transition-state theory on ωB97M-V//r2SCAN+rVV10 gives the reaction O-H* + ZnEt2 → O-ZnEt* + C2H6 (ZnEt2 = diethylzinc) at a full inhibitor layer of butanethiol (bound by BuSH + OH* → C4H9S* + H2O; 3.3 per nm²), less one molecule per cell, on amorphous HfO2 surface with an OH density of 6.7 nm⁻² (1.19 nm² supercell, gas pressure 10 Pa) (remark: not checked against measurements; one patch of a glass that a learned potential made; with estimated vibrations) a lg(r_net / s⁻¹) per site, competing pathways excluded, T = 150 °C of 0.3, a lg(r_net / s⁻¹) per site, competing pathways excluded, T = 250 °C of 0.1 and a lg(r_net / s⁻¹) per site, competing pathways excluded, T = 350 °C of 0.0.